Simulation summary

1. Co diffusion along the coincidence interface of Ru(0001) with Si-terminated 3C-SiC(111), matched at 4:3 surface cells, rotated by 30°, SiC strained by 1.4% and 1.4%: r2SCAN (remark: this method missed its lab check; an idealized interface) energy of the substitutional Co above the most stable state of Co there 0.00 eV, energy of the pair of substitutional Co and a vacancy on Ru sites above the most stable state of Co there 1.81 eV, energy of the Co interstitial or interstitialcy above the most stable state of Co there 2.03 eV